Computed values

formula, symmetry, case, theory, remark, result
tetragonal Co2 Fe3 Ni1, "P4/mmm, #123", "(100) biaxial strain, ε = +0.5%", DFT-PBE, -, volume 12 Å³ per atom
trigonal Mo2 S1 Se3, "P3m1, #156", -, HSE06@PBE, -, computed smallest direct gap 1.686 eV
rhombohedral Ag2 Ge2 O3, "R-3m, #166", at a pressure of 4.5 GPa, PET-OMAD-S (machine-learned potential), without LO-TO splitting, top optical phonon 701 cm⁻¹
TaAg3, Pm-3m, -, DFT-PBE, -, density of states within about 0.2 eV of the Fermi level 1.857 states/eV per atom; mean Fermi velocity 2.151 10⁵ m/s; elastic constant C11 122.2 GPa; elastic constant C12 121.9 GPa; elastic constant C44 47.96 GPa
tetragonal Mg2 O6 Ta1 Y1, "P4/mmm, #123", -, DFT-r2SCAN, doubtful, hole mass (harmonic mean over directions) 1.853 m_e
cubic perovskite LaAlO₃, -, under +2.25% shear between [110] and [001], optB88-vdW, -, energy relative to the unstrained cell 2.914 meV/atom; shear stress 3.751 GPa
In3AlAs4, Pmm2, -, DFT (LDA), -, volume 26 Å³ per atom
rhombohedral Au3 Pt4, "R3m, #160", -, EAM (force field), -, shear modulus (Hill average) 34.63 GPa; Young's modulus (Hill average) 96.81 GPa; elastic constant C11 221.4 GPa; elastic constant C12 138.7 GPa; elastic constant C13 117.3 GPa; elastic constant C33 231.1 GPa
orthorhombic Ge1 O4 Si1, "Cmmm, #65", -, rigid-ion Morse (force field), -, volume 9 Å³ per atom
monoclinic Mo1 Ta1 W2, "C2/m, #12", "C2/m site ordering, fraction of unlike pairs = 44%", r2SCAN+rVV10, -, density of states within about 0.4 eV of the Fermi level 0.410 states/eV per atom
rhombohedral C2 Mn1 O6 Zn1, "R-3, #148", -, MS2, doubtful: it includes the strain energy of another functional's geometry, energy of formation -1.4 eV per atom
rutile VO₂, -, -, revPBE, -, net moment 0.3 μB per atom
monoclinic Ag3 Cu1 In2 Sn2, "Pm, #6", "(100) biaxial strain, ε = +1.6%", PET-OMat-S (machine-learned potential), -, "energy relative to the unstrained cell 1.082 meV/atom; mean in-plane stress, positive in tension 0.526 GPa"
tetragonal Al2 As1 O8 P1, "I-4, #82", "+2.4% biaxial strain in (001), no Poisson relaxation", DFT-PBEsol, -, "energy relative to the unstrained cell 1.671 meV/atom; mean in-plane stress, positive in tension 0.984 GPa"
ScAlO3, C2/m, "-2.25% biaxial strain in the (001) plane, other dimensions held", DFT-PBE, -, "hole mass (harmonic mean over directions) 2.066 m_e; energy relative to the unstrained cell 15.43 meV/atom; mean in-plane stress, positive in tension -10.56 GPa"
tetragonal Fe2 Pd1 Ru1, "P4/mmm, #123", "(100) biaxial strain, ε = -0.75%", DFT-PBEsol, not the ground state, volume 13 Å³ per atom
trigonal Mo1 S3 Se1 W1, "P3m1, #156", -, PBE+D3(BJ), -, lattice constant a 3.182 Å; lattice constant c 12.24 Å; density 7.039 g/cm³; mean distance to the nearest neighbour 2.426 Å; shortest distance from S to its first shell of neighbours 2.406 Å; longest distance from S to its first shell of neighbours 2.407 Å
AlB2-type YB₂, "P6/mmm, #191", [1-100] axis strained uniaxially by -1.5%, DFT-PBEsol, -, "density of states within about 0.2 eV of the Fermi level 0.332 states/eV per atom; mean Fermi velocity 6.054 10⁵ m/s; energy relative to the unstrained cell 3.361 meV/atom; uniaxial stress, positive in tension -5.676 GPa"
Cu2SnGeO6, R3, -, DFT-r2SCAN, -, density of states at the Fermi level 0.640 states/eV per atom; spin polarisation near the Fermi level -100 %; largest spin moment on one atom 0.714 μB
WSe2, -, sheet, DFT-PBEsol, -, electron affinity 3.5 eV
rhombohedral C2 Si1 Ti1, "R3m, #160", -, PET-OMat-S (machine-learned potential), -, elastic constant C44 30.06 GPa; Poisson's ratio (Hill average) 0.329; longitudinal speed of sound in a polycrystal 8.658 km/s; transverse speed of sound in a polycrystal 4.375 km/s; elastic Debye temperature 639.0 K
orthorhombic As3 Ga3 In2 N2, "Imm2, #44", -, PET-OMAD-S (machine-learned potential), without LO-TO splitting, top optical phonon 483 cm⁻¹
tetragonal Cd1 Pb1 S2, "I4/mcm, #140", -, DFT-r2SCAN, -, energy of formation -0.6 eV per atom
N1 Ti1, -, -, DFT-PBE, -, density of states within about 0.2 eV of the Fermi level 0.426 states/eV per atom; mean Fermi velocity 7.032 10⁵ m/s